DFT results

Crystal  Symmetry  System  Functional  Remark  Result
Al1 Cu1 Ni1 Zn1  P4mm, no. 99  -  r2SCAN meta-GGA  -  density of states within about 0.2 eV of the Fermi level 0.329 states/eV per atom; mean Fermi velocity 8.287 10⁵ m/s; Drude plasma energy (mean over directions) 7.633 eV; Drude plasma energy (in the basal plane) 7.617 eV; Drude plasma energy (along c) 7.663 eV; resistivity times mean free path, ρλ (mean over directions) 7.882 10⁻¹⁶ Ω m²
Cu3Au-type Ni₃Sn  -  -  AM05  -  density of states within about 0.2 eV of the Fermi level 0.699 states/eV per atom; mean Fermi velocity 1.530 10⁵ m/s; Drude plasma energy (mean over directions) 1.765 eV; resistivity times mean free path, ρλ (mean over directions) 26.44 10⁻¹⁶ Ω m²
Cu4 Zn5  I4/mmm, no. 139  P = 12 GPa  DFT-LDA  -  density of states within about 0.2 eV of the Fermi level 0.205 states/eV per atom
BaIr2Cu  R3m  -  DFT (PBEsol)  -  density of states within about 0.2 eV of the Fermi level 1.046 states/eV per atom; mean Fermi velocity 2.493 10⁵ m/s
Ca2 Cd1 Pd2  Immm, no. 71  -  HISS  -  density of states within about 0.2 eV of the Fermi level 0.340 states/eV per atom
Zn5InGe  P4/mmm  on the lattice of Au5InGe  DFT-LDA  doubtful  density of states within about 0.2 eV of the Fermi level 0.272 states/eV per atom
C1 Ge4 Pb1  P3m1, no. 156  -  r2SCAN meta-GGA  -  density of states within about 0.2 eV of the Fermi level 0.236 states/eV per atom
Al2 Cu2 Hf1 Pd2 Zr1  P4̄m2, no. 115  -  r2SCAN meta-GGA  -  density of states within about 0.2 eV of the Fermi level 0.386 states/eV per atom
Ga1 Sn1 V4  P4/mmm, no. 123  -  v2-sregTM  -  density of states within about 0.2 eV of the Fermi level 0.653 states/eV per atom
TaTiSi  I4/mmm  -  r2SCAN meta-GGA  -  density of states within about 0.2 eV of the Fermi level 0.552 states/eV per atom
hafnium digermanide (HfGe₂)  Fddd, no. 70  -  rev-vdW-DF2  -  density of states within about 0.2 eV of the Fermi level 0.370 states/eV per atom
Rh1 Sn2  I4/mcm, no. 140  with the lattice vectors of CoSn₂  r2SCAN meta-GGA  -  density of states within about 0.2 eV of the Fermi level 0.306 states/eV per atom; Drude plasma energy (mean over directions) 5.621 eV; Drude plasma energy (in the basal plane) 6.048 eV; Drude plasma energy (along c) 4.653 eV; resistivity times mean free path, ρλ (mean over directions) 14.28 10⁻¹⁶ Ω m²; resistivity times mean free path, ρλ (in the basal plane) 12.62 10⁻¹⁶ Ω m²
Cu1 La2 Si1  Pmm2, no. 25  with the lattice vectors of La₂CuAl  r2SCAN meta-GGA  -  density of states within about 0.2 eV of the Fermi level 0.745 states/eV per atom; mean Fermi velocity 2.391 10⁵ m/s; Drude plasma energy (mean over directions) 2.400 eV; resistivity times mean free path, ρλ (mean over directions) 22.23 10⁻¹⁶ Ω m²
Mo2 Nb1 Si4 Ti1  Pm, no. 6  -  HSE06 hybrid DFT  -  density of states within about 0.2 eV of the Fermi level 0.356 states/eV per atom
Al3 Rh1  Pm3̄n, no. 223  -  TPSS  -  density of states within about 0.2 eV of the Fermi level 0.172 states/eV per atom; energy relative to the P63/mmc structure 18.63 meV/atom
Ge1 Si3 Ti1 Zr1  C2, no. 5  -  HISS  -  density of states within about 0.2 eV of the Fermi level 0.265 states/eV per atom
Hf1 Mo1 Zr1  P3m1, no. 156  -  HSE06 hybrid DFT  -  density of states within about 0.2 eV of the Fermi level 0.658 states/eV per atom
Co2 In2 Sr1  I4/mmm, no. 139  -  DFT (PBEsol)  -  density of states within about 0.2 eV of the Fermi level 0.852 states/eV per atom; shear modulus (Hill average) 35.17 GPa; Young's modulus (Hill average) 92.67 GPa; elastic constant C11 132.0 GPa; elastic constant C12 46.35 GPa; elastic constant C13 69.53 GPa
Ca1 Cu1 Pt1 Sr1  F4̄3m, no. 216  with the lattice vectors of SrCaPtAu  DFT (PBEsol)  -  density of states within about 0.2 eV of the Fermi level 0.531 states/eV per atom; mean Fermi velocity 5.934 10⁵ m/s; Drude plasma energy (mean over directions) 4.980 eV; resistivity times mean free path, ρλ (mean over directions) 13.52 10⁻¹⁶ Ω m²
Ir4Cu3  R3  at 10 GPa  optB86b-vdW  -  density of states within about 0.2 eV of the Fermi level 0.944 states/eV per atom
In2 Ir1 Mg4 Ni1  P6̄m2, no. 187  -  r2SCAN meta-GGA  -  density of states within about 0.2 eV of the Fermi level 0.531 states/eV per atom
As1 Fe1 O1 Si1  P4mm, no. 99  -  AM05  not the ground state  density of states within about 0.2 eV of the Fermi level 0.904 states/eV per atom; largest spin moment on one atom 3.235 μB
In3NAs2  P3m1  -1% biaxial strain in the (10-10) plane  r2SCAN meta-GGA  -  density of states within about 0.2 eV of the Fermi level 0.099 states/eV per atom; energy relative to the unstrained cell 1.598 meV/atom; mean in-plane stress, positive in tension -1.117 GPa
In1 Mg4 Sn1  P4/mmm, no. 123  -  MS-B86bl  -  density of states within about 0.2 eV of the Fermi level 0.311 states/eV per atom